Simulation summary

HSE12 run on YCo₂BGe(100) surface in I4mm, No. 107, t_film = 5.6 Å (remark: doubtful) finished: WF = 4.14 eV
PET-OMat-S (machine-learned potential) run on HfSn₃S₅Se₃ in Cm, No. 8, Te on the Se site (Te_{Se}) (site 2 of 3), sublattice concentration 1/6 finished: energy of substitution = 0.41 eV
r2SCAN meta-GGA run on Li₃Ag₂Cu in Amm2, No. 38 finished: volume per atom = 15.2 Å³/atom
optB86b-vdW run on Ca₂IrNi₄Sb₃ in C222, No. 21, Ag on the Ni site (Ag_{Ni}) (site 3 of 3), sublattice concentration 1/12 finished: N(E) within ~0.4 eV of EF = 0.794 states/eV per atom
DFT (PBEsol) run on InSn₃ in P6₃/mmc, No. 194 finished: cell length a = 6.660 angstrom, c-axis length = 5.433 angstrom, density ρ = 7.495 g/cm³, average nearest-neighbor distance ⟨dNN⟩ = 3.322 angstrom, smallest interatomic separation = 3.319 angstrom
DFT (PBEsol) run on YGe₂NbO₆ in Amm2, No. 38 finished: volume per atom = 14.8 Å³/atom
HSE06+D3(BJ) run on BaBi2O4 in C2/m finished: computed band gap = 3.55 eV
DFT-LDA run on Sr₂Sc₂Bi₂S(100) surface in I4/mmm, No. 139, t_film = 7.3 Å finished: WF = 2.63 eV
HISS run on Sc₃ZnN in Cmcm, No. 63 finished: N(E) within ~0.2 eV of EF = 0.560 states/eV per atom
HSE06 hybrid DFT run on FeSb2O6, (100) film, about 9 Å thick, with S for the outermost O finished: CBM depth below vacuum = 5.28 eV
DFT (PBEsol) run on L21 YCu₂In(110) surface, t_film = 6.9 Å finished: surface formation energy = 1.38 J/m²
rev-vdW-DF2 run on MnIr2Al4 in R-3m, (0001) surface, 13.4 Å film finished: N(E) within ~0.2 eV of EF = 0.493 states/eV per atom, spin polarization near EF = -43.11 %, largest on-site spin moment = 3.007 Bohr magnetons
r2SCAN meta-GGA run on TaRhNiCu in I4̄m2, No. 119, Ru on the Rh site (Ru_{Rh}), x_Ru = 12.5% finished: N(E) within ~0.4 eV of EF = 0.451 states/eV per atom
DFT (PBEsol) run on Ta5Nb4Pt, (110) film, about 9 Å thick ({110} on the underlying cubic axes), with Zr for the outermost Nb finished: WF = 4.34 eV
HSE03 run on Ti₅Cu in Cmmm, No. 65, Pt on the Cu site (Pt_{Cu}), sublattice concentration 1/6 finished: N(E) within ~0.4 eV of EF = 1.022 states/eV per atom
r2SCAN meta-GGA run on Ta₇NbC₄ in P3m1, No. 156, Ge on the C site (Ge_{C}) (site 4 of 4), sublattice concentration 1/16 finished: cell length a = 3.134 angstrom, c-axis length = 19.91 angstrom, mean distance between the dopant and its 6 nearest neighbours = 2.379 angstrom, atomic volume change ΔΩ/Ω0 = 1.977 %
r2SCAN+rVV10 run on Ta₃Ru₄Cu in Pmmm, No. 47 finished: N(E) within ~0.4 eV of EF = 0.384 states/eV per atom
r2SCAN meta-GGA run on PbSnSSe in P2₁/m, No. 11, P on the Se site (P_{Se}), sublattice concentration 1/8 finished: cell length a = 7.298 angstrom, b = 4.215 angstrom, c-axis length = 7.335 angstrom, mean distance between the dopant and its 6 nearest neighbours = 2.876 angstrom, atomic volume change ΔΩ/Ω0 = -3.557 %
DFT (PBEsol) run on copper molybdate-III in P1̄, No. 2, Co on the Cu site (Co_{Cu}), sublattice concentration 1/4 (remark: not the ground state; doubtful: the moment doesn't fit the electron count, so bands are partly filled on this k-mesh) finished: N(E) within ~0.4 eV of EF = 0.419 states/eV per atom, spin polarization near EF = -52.90 %, net spin magnetic moment per cell = 5.775 Bohr magnetons, largest on-site spin moment = 2.564 Bohr magnetons
rev-vdW-DF2 run on W₃SnS₇Se in P3m1, No. 156 finished: N(E) within ~0.4 eV of EF = 0.079 states/eV per atom
r2SCAN meta-GGA run on Y₆Co₂Zn in Immm, No. 71, Ta on the Y site (Ta_{Y}) (13-fold site), sublattice concentration 1/24 finished: cell length a = 9.310 angstrom, b = 9.503 angstrom, c-axis length = 9.743 angstrom, average distance from the dopant site to its nearest neighbor = 2.345 angstrom, atomic volume change ΔΩ/Ω0 = -1.642 %
HSE06 hybrid DFT run on Zr₂PtSi₂(100) surface in Immm, No. 71, t_film = 7.6 Å finished: N(E) within ~0.2 eV of EF = 0.506 states/eV per atom
HSE06 hybrid DFT run on dibarium trisilicate in P2₁/c, No. 14 finished: smallest interatomic separation = 1.579 angstrom
HSE06 hybrid DFT run on Sr₅Ca₂ in C2/m, No. 12, neutral Ca vacancy defect (Vac_{Ca}), 28-atom cell, Ca-rich growth conditions (remark: doubtful: it includes the strain energy of another functional's geometry) finished: E_form = 1.02 eV
DFT (PBEsol) run on Sr₅Ga₉ in R3̄m, No. 166, Y on the Sr site (Y_{Sr}) (16-fold site), sublattice concentration 1/10 finished: energy of substitution = -0.34 eV
r2SCAN+rVV10 run on LaNi₄Si₂(101) surface in I4/mcm, No. 140, t_film = 12.8 Å finished: surface formation energy = 1.88 J/m²
MS1 run on PtAl₄Ge(101) surface in P4/mmm, No. 123, t_film = 10.3 Å (remark: doubtful: it includes the strain energy of another functional's geometry) finished: surface formation energy = 0.97 J/m²
HSE06 hybrid DFT run on Hf3Si in Pm-3m, (111) surface, 7.3 Å film finished: N(E) within ~0.2 eV of EF = 0.897 states/eV per atom
optB88-vdW run on NbWMo₂C₂(001) surface in P2₁, No. 4, t_film = 18.2 Å finished: N(E) within ~0.2 eV of EF = 0.621 states/eV per atom
r2SCAN+D3(BJ) run on Y₃PdZn₃Ge₂(101̄0) surface in P6̄2m, No. 189, t_film = 5.9 Å finished: N(E) within ~0.2 eV of EF = 0.584 states/eV per atom
DFT (PBEsol) run on Ta₄CoIr₃Ge₄ in R3m, No. 160 (remark: doubtful: the average over energy may be far from the value at the Fermi level itself, and can even change the other way) finished: N(E) within ~0.4 eV of EF = 0.462 states/eV per atom
HSE06 hybrid DFT run on Ba₂AuAs in Fm3̄m, No. 225 finished: computed band gap = 0.92 eV